Simulation summary

crystal	case	theory	E_a [eV]	E_a,rev [eV]
bare Ru(0001)	reaction C5H5* → C5H4* + H* (ligand's decomposition on a metal; following CpH → C5H5* + H), 1.01 nm² cell	RPBE//r2SCAN+rVV10	0.95	0.55